Calculations on the P–H complex (P_Ge–H_i) in Ge-I (at the measured lattice, charge 0, C3v symmetry, atom: the defect's P, with 3 Ge as neighbours) with DFT (r2SCAN) (remark: the structure may be metastable in r2SCAN) yield a single-atom spring constant k_max along the stiffest direction with all other atoms clamped of 10.6 eV/Å², an on-site force constant along the intermediate principal axis (all other atoms fixed) of 10.6 eV/Å² and a self-force constant along the softest principal axis with the rest of the lattice frozen of 6.85 eV/Å².
Calculations on the reactant complex of the gas-phase oxidative addition Ru(Me-amd)2(CO) + H2O → RuH(Me-amd)2(OH)(CO) (singlet; Me-amd: N,N'-dimethylacetamidinate) with PBE0-D3(BJ)//ωB97X-D3(BJ) (remark: not checked against measurements) yield a relative enthalpy ΔH at 298 K (isolated reactants taken as zero) of -73.6 kJ/mol.
With optB88-vdW//rev-vdW-DF2, we obtain for the reaction SiH3Cl* → SiH2Cl* + H* on Si-terminated C49-TiSi2(021) (axes a < c < b) (remark: the same calculation in rev-vdW-DF2 missed its lab check; the saddle has no imaginary mode on a rigid slab) an E_TS − E_IS, with the adsorbed reactant as initial state of 0.19 eV and a saddle-point energy with respect to the gaseous reactant of -0.20 eV.
With scalar-relativistic r2SCAN, we obtain for a two-atom system of uncharged Rh and Hg in free space (lowest-energy electronic solution found) a highest occupied molecular orbital (HOMO) energy at r = 1.5 Å of -4.38 eV, a highest occupied molecular orbital (HOMO) energy at r = 1.6 Å of -4.33 eV, a highest occupied molecular orbital (HOMO) energy at r = 1.8 Å of -4.01 eV, a highest occupied molecular orbital (HOMO) energy at r = 2 Å of -3.57 eV, a highest occupied molecular orbital (HOMO) energy at r = 2.2 Å of -3.90 eV and a highest occupied molecular orbital (HOMO) energy at r = 2.4 Å of -4.00 eV.